Simulation summary

SiGe (Pmma), -0.5% isotropic strain within the (001) plane by PBE -> lowest q = 0 optical phonon frequency ν_opt (minus sign if imaginary) 99.59 cm⁻¹
La-Hg compound LaHg₂ (P6/mmm), -3% isotropic strain within the (0001) plane by LDA -> lowest q = 0 optical phonon frequency ν_opt (minus sign if imaginary) 47.77 cm⁻¹
InScN₂ (indium scandium nitride) (P3m1) by LDA -> lowest q = 0 optical phonon frequency ν_opt (minus sign if imaginary) 84.32 cm⁻¹
zinc-blende InSb (F-43m), -1.5% biaxial strain in the (001) plane by PET-OMat-S (machine-learned potential) -> lowest q = 0 optical phonon frequency ν_opt (minus sign if imaginary) 162.1 cm⁻¹
PtSe₂ (platinum selenide), ultrathin sheet, in-plane strain: -2%, biaxial by PBE -> lowest q = 0 optical phonon frequency ν_opt (minus sign if imaginary) 172.2 cm⁻¹
BaSrTi2O6 (Cm), +1% biaxial strain in the (001) plane by rigid-ion Morse (force field) (remark: doubtful) -> lowest q = 0 optical phonon frequency ν_opt (minus sign if imaginary) 115.2 cm⁻¹
Mg₃HgS₂Se₂ (Cmm2) by AM05 -> lowest q = 0 optical phonon frequency ν_opt (minus sign if imaginary) 39.66 cm⁻¹
R8 Si (R3̄), ε_biax = +2% in the (0001) plane, all other strains zero by SCC-DFTB (tight binding) -> lowest q = 0 optical phonon frequency ν_opt (minus sign if imaginary) 140.3 cm⁻¹